DFT results

HSE gives the B_Si-In_Si complex in Si (net spin 1 μB at charge -1 and 0 μB at charge -2) (remark: the pair isn't bound at some charges; such values missed their lab check) a relaxation energy (charge -1, from the geometry of charge -2) of 0.14 eV, a Huang Rhys factor (charge -1, from the geometry of charge -2) of 5.9, an effective phonon energy (charge -1, along the -1/-2 configuration coordinate) of 23 meV, a relaxation energy (charge -2, from the geometry of charge -1) of 0.17 eV, a Huang Rhys factor (charge -2, from the geometry of charge -1) of 6.0 and an effective phonon energy (charge -2, along the -1/-2 configuration coordinate) of 29 meV.
DD-r2SCAN gives the Sn_Si-V_O complex in alpha-quartz O2Si (net spin 1 μB at charge +1 and 0 μB at charge 0) (remark: one charge is never the lowest (negative U); such values missed their lab check) a relaxation energy (charge +1, from the geometry of charge 0) of 2.48 eV and a relaxation energy (charge 0, from the geometry of charge +1) of 2.57 eV.
HSE predicts that Se_O in monoclinic HfO2 (P21/c) (on the O site with 3 Hf neighbours at a mean 2.08 Å, net spin 0 μB at charge +6 and 1 μB at charge +5, in a metastable form at charge +5) (remark: it has rearranged away from the named sites; one charge is never the lowest (negative U); an unsure charge correction; such values missed their lab check) has a relaxation energy (charge +6, from the geometry of charge +5) of 2.13 eV, a Huang Rhys factor (charge +6, from the geometry of charge +5) of 43, an effective phonon energy (charge +6, along the +6/+5 configuration coordinate) of 47 meV, a relaxation energy (charge +5, from the geometry of charge +6) of 1.47 eV, a Huang Rhys factor (charge +5, from the geometry of charge +6) of 57 and an effective phonon energy (charge +5, along the +6/+5 configuration coordinate) of 22 meV.
r²SCAN predicts that Sc on Ga's site next to interstitial H in wurtzite GaN (P63mc) (net spin 1 μB at charge 0 and 0 μB at charge -1) (remark: one charge is never the lowest (negative U); the pair isn't bound at some charges; such values missed their lab check) has a relaxation energy (charge 0, from the geometry of charge -1) of 0.65 eV, a Huang Rhys factor (charge 0, from the geometry of charge -1) of 16, an effective phonon energy (charge 0, along the 0/-1 configuration coordinate) of 36 meV, a relaxation energy (charge -1, from the geometry of charge 0) of 0.93 eV, a Huang Rhys factor (charge -1, from the geometry of charge 0) of 19 and an effective phonon energy (charge -1, along the 0/-1 configuration coordinate) of 44 meV.
DD-r2SCAN predicts that Mn_Si in β-N4Si3 (P63/m) (net spin 4 μB at charge -1 and 5 μB at charge -2) (remark: such values missed their lab check) has a relaxation energy (charge -1, from the geometry of charge -2) of 0.84 eV, a Huang Rhys factor (charge -1, from the geometry of charge -2) of 10, an effective phonon energy (charge -1, along the -1/-2 configuration coordinate) of 74 meV, a relaxation energy (charge -2, from the geometry of charge -1) of 0.87 eV, a Huang Rhys factor (charge -2, from the geometry of charge -1) of 11 and an effective phonon energy (charge -2, along the -1/-2 configuration coordinate) of 69 meV.